At the rev-vdW-DF2 level, ZrSnPt2Se8 (Pm, no. 6) shows a ΔE vs. P2/m order of -26.31 meV atom⁻¹.